{"compound": "monoclinic Co₅RhSe₁₂", "space_group": "No. 12", "method": "r2SCAN+rVV10", "formation enthalpy [eV atom⁻¹]": -0.31}
{"compound": "tetragonal Y₂Fe₂B₂CN", "space_group": "No. 99", "method": "r²SCAN", "formation enthalpy [eV atom⁻¹]": -0.75}
{"compound": "hexagonal Zr₆MnGa₂", "space_group": "No. 189", "method": "r²SCAN", "formation enthalpy [eV atom⁻¹]": -0.33}
{"compound": "triclinic C₂H₆BiN₉OS", "space_group": "No. 2", "method": "r2SCAN+rVV10", "formation enthalpy [eV atom⁻¹]": 0.10}
{"compound": "rhombohedral Ba₂AgAs", "space_group": "No. 166", "method": "r2SCAN+rVV10", "formation enthalpy [eV atom⁻¹]": -0.80}
{"compound": "tetragonal TiTcGa", "space_group": "No. 107", "method": "r²SCAN", "formation enthalpy [eV atom⁻¹]": -0.58}
{"compound": "CuAuSi2", "space_group": "P2/m", "method": "r²SCAN", "formation enthalpy [eV atom⁻¹]": 0.02}
{"compound": "triclinic C₁₇H₁₅NO₂S", "space_group": "No. 2", "method": "r2SCAN+rVV10", "formation enthalpy [eV atom⁻¹]": -0.09}